{"compound": "a-InGaZnO4 at a low density of 4.75 g/cm³", "system": "O atom (bonded to 1 In and 3 Zn at 1.97 to 2.12 Å), pristine, quenched model 2", "method": "HSE06 on r2SCAN geometries", "remark": "such values missed their lab check; a learned potential made the glass", "¹⁷O NMR quadrupolar coupling parameter C_Q [MHz]": -2.44}